Si(111), with one OH on each top Si atom, one impact of a neutral 25 eV Ar atom, incident along the normal, aimed at a point 0.1 Å from the highest Si atom, on a line that passes 0.70 Å from H 2.1 Å above the top and 0.18 Å from O 1.7 Å above the top, slab at 0 K, depths below the host's highest atom, negative above it
functional: r²SCAN molecular dynamics
remark: one trajectory, not a mean
kinetic energy of the target slab 326.7 fs into the simulation: 3.37 eV

β-Si3N4(0001) with 6.0 F and 6.0 NH per nm², one impact of a neutral 50 eV Ar atom, incident along the normal, aimed at a point 0.1 Å from the highest Si atom, on a line that passes 0.93 Å from F 1.1 Å above the top and 0.10 Å from Si 0.1 Å below the top, slab at 0 K, depths below the host's highest atom, negative above it
functional: r²SCAN molecular dynamics
remark: one trajectory, not a mean
kinetic energy of the target slab 0.8 fs into the simulation: 0.00 eV
kinetic energy of the target slab 5 fs into the simulation: 0.00 eV
kinetic energy of the target slab 9.2 fs into the simulation: 0.03 eV
kinetic energy of the target slab 13.6 fs into the simulation: 1.53 eV
kinetic energy of the target slab 18.7 fs into the simulation: 12.81 eV
kinetic energy of the target slab 25 fs into the simulation: 19.57 eV

adsorbate-free Ru(0001), one impact of a neutral 35 eV Ar atom, incident along the normal, on a line that passes 0.77 Å from Ru at the top and 1.30 Å from Ru 2.0 Å below the top, slab at 0 K, depths below the host's highest atom, negative above it
functional: r²SCAN molecular dynamics
remark: one trajectory, not a mean
kinetic energy of the target slab 129.3 fs into the simulation: 5.20 eV